Computed values

RS-DDH gives Cs2Rb2Ag2PAs [Pm] a calculated smallest direct gap of 1.881 eV.

PBEsol gives Ag$_{2}$BaSiSe$_{2}$Te$_{2}$ [Fmm2] (remark: without LO-TO splitting) a highest zone-center phonon frequency of 407 cm⁻¹.

PBEsol predicts that VNbN$_{2}$ [Pmm2] ([010] axis strained uniaxially by +1.5%) has a density of states within about 0.2 eV of the Fermi level of 0.140 states/eV per atom, an energy relative to the unstrained cell of 3.463 meV/atom and a uniaxial stress, positive in tension of 7.821 GPa.

r²SCAN+D3(BJ) gives Ta$_{2}$Se$_{5}$ [Pmmn] a calculated smallest direct gap of 1.090 eV.

PBEsol+DMFT predicts that Ni$_{5}$Pd$_{2}$Fe [I4/mmm] has a largest lasting moment of a d shell in the paramagnet of 2.627 μB and a largest instantaneous moment of a d shell of 2.824 μB.

r²SCAN+D3(BJ) predicts that CI$_{2}$Se$_{4}$ [Pna2$_{1}$] (4 GPa) has a volume of 25 Å³ per atom.

PBEsol gives InWO$_{4}$ [P$\bar{3}$m1] a formation energy of -1.9 eV per atom.

r2SCAN predicts that Zn$_{2}$Mg$_{2}$HgSeTe$_{4}$ [Cm] has a lattice constant a of 36.12 Å, a lattice constant b of 4.416 Å, a lattice constant c of 7.684 Å, a density of 5.265 g/cm³, a mean distance to the nearest neighbour of 2.656 Å and a β of the conventional cell of 93.77 °.

r2SCAN predicts that In$_{5}$RhSc [P4/mmm] (ε = +1% along [100], all other strain components zero) has a density of states within about 0.2 eV of the Fermi level of 0.306 states/eV per atom, an energy relative to the unstrained cell of 0.908 meV/atom and a uniaxial stress, positive in tension of 1.400 GPa.

PBEsol predicts that Pt$_{3}$Co [Pm$\bar{3}$m] ([110] axis strained uniaxially by -0.75%) has a largest spin moment on one atom of 1.897 μB and a uniaxial stress, positive in tension of -2.487 GPa. In experiments on unstrained Pt3Co (Cu3Au type, Pm-3m), the ordered moment is 1.64 μB (for Co, atomically ordered).

PBEsol predicts that TaHfBa$_{2}$O$_{6}$ [P4/mmm] has a density of states within about 0.2 eV of the Fermi level of 0.226 states/eV per atom, a shear modulus (Hill average) of 97.86 GPa, a Young's modulus (Hill average) of 249.4 GPa, an elastic constant C11 of 308.3 GPa, an elastic constant C12 of 153.4 GPa and an elastic constant C13 of 90.84 GPa.

HSE06 predicts that Zn$_{2}$SnCdTe$_{4}$ [C2/m] has a calculated band gap of 0.0 eV.